Calculated properties

1. PdAg<sub>7</sub> (space group Fm-3m, no. 225), (111) surface plane: r2SCAN (remark: on the PdAg3 side of (111), next to Pd) ΔE‡_diss from H<sub>2</sub>(g) (r²SCAN) 0.04 eV, kinetic barrier to dissociation of surface-bound H<sub>2</sub> with the r2SCAN meta-GGA 0.27 eV, E<sub>TS</sub>(H<sub>2</sub> dissociation, r²SCAN) 0.04 eV
2. CsAgHg2Si2Te6 (space group P-1): r2SCAN+rVV10 formation energy per atom -0.31 eV/atom
3. Cs3Ga2AlTe6 (space group C2/c): HSE06 theoretical E<sub>gap</sub> 2.25 eV
4. Cd<sub>2</sub>Si<sub>2</sub>SbAs<sub>3</sub> (space group C2, no. 5): r2SCAN+rVV10 crystal density 5.18 g cm⁻³, decomposition energy ΔE<sub>d</sub> (compound minus competing phases) 35 meV atom⁻¹, E<sub>coh</sub> 3.15 eV/atom
5. half-Heusler MgPtSb (space group F-43m, no. 216), (100) surface plane: r2SCAN WF 4.49 eV
6. PbCu<sub>16</sub>Mg<sub>8</sub>Si<sub>7</sub>Se<sub>24</sub>S<sub>8</sub> (space group Cm, no. 8): r2SCANh total magnetic moment per atom 0.00 μ_B/atom
7. Rb<sub>2</sub>Na<sub>2</sub>Bi<sub>2</sub>Si<sub>2</sub>O<sub>7</sub>(CO<sub>3</sub>)<sub>2</sub> (space group C2, no. 5): r2SCAN+rVV10 formation energy per atom -2.09 eV/atom
8. Li2AgAs (space group Cmcm), neutral Ag vacancy: r2SCAN+rVV10 change in net magnetic moment per vacancy 0.00 μ_B
9. Y<sub>2</sub>Mn<sub>3</sub>Al<sub>9</sub> (space group Cmcm, no. 63), (101) surface plane: r2SCAN specific surface energy 1.59 J m⁻²
10. Bi<sub>3</sub>Pd<sub>3</sub>O<sub>11</sub> (space group Pn-3, no. 201), neutral missing oxygen atom (v<sub>O</sub>), oxygen-rich environment: r2SCAN formation energy E<sub>f</sub> 1.06 eV
11. Cu<sub>6</sub>ZnO<sub>8</sub> (space group Fm-3m, no. 225): r2SCAN (remark: the magnetic order is undecided) total magnetic moment per atom 0.13 μ_B/atom
12. Y<sub>3</sub>Ni<sub>2</sub>RhAs<sub>3</sub> (space group Cmcm, no. 63): r2SCAN volume 18.7 Å³ per atom